Computed values

Compound	Symmetry	Case	Method	Remark	Axial hyperfine parameter b of ⁹¹Zr (defined by A∥ = a + 2b) [MHz]
monoclinic ZrO2	P21/c	complex formed by the O vacancy and a Cl dopant on an O site, charge +2, spin 1/2, on the O site with 3 Zr at a mean 2.09 Å and the O site with 3 Zr at a mean 2.09 Å, about C1 symmetry, nucleus: Zr with 6 O at 2.05 to 2.27 Å, with the most spin	r2SCAN on HSE06 geometries	hardly checked against measurements for such a metal; the orbital term is left out, and may be large; the isotropic part lacks core polarization; in a test radical the isotropic part was over 25% off the all-electron value	-12.2